DFT results

## β-Ga2O3, clean (010) surface, ordered monolayer of the carboxylic acid C9H18O2 (R-COOH → RCOO* + H*, R = octyl, H* on a surface anion), molecular coverage 4.37 nm⁻², 3 per periodic cell
rev-vdW-DF2 results
remark: this kind of calculation missed its lab check
monolayer height, measured from the uncoated surface's highest atom to the molecules' highest atom with H omitted: 10.1 Å

## SiO2 layer on the (1-100) surface of GaN, N atom (bonded to 4 Ga at 1.95 to 1.97 Å; 3.2 Å from the defect's centre; 3.5 Å into the GaN from the interface) at an N vacancy (charge 0; spin moment 1 μB; 4.4 Å into the GaN from the interface) in a stack
r2SCAN ΔSCF on HSE06 geometries results
remark: atoms' shifts narrowly missed their lab check; one small model of the interface; the mean of any spin-split line
N 1s core-level shift (CLS) referenced to the same atom in the defect-free cell: -0.19 eV